| formula | symmetry | system | functional | remark | result |
|---|---|---|---|---|---|
| AgInW2O8 | P2/c | In on W's site | r2SCAN with HSE06 band edges | further charges may be stable | emission linewidth at 300 K for electron capture by the -1 charge state 0.37 eV |
| HfRu2Si | Fm-3m | N dopant on a Si site, in the growth that favours it most | r2SCAN with HSE06 band edges | further charges may be stable | formation energy ΔEf with the Fermi level at the center of the bandgap 4.50 eV |